Simulation summary

Compound & Case & Functional & Remark & Isotropic HFCC (115In) of the atom with the largest spin population, charge state 0 [MHz] \\
\hline
V_In near the Al$_2$O$_3$/In-terminated InP(001) interface & 1.2 Å into the InP from interface 1, the upper cation-terminated (001) face of InP against Al2O3, at a site bonded to 2 O + 2 P & HSE & one site in one model; the defect moves or rebonds away from this site; this method missed its lab check & 4760.0 \\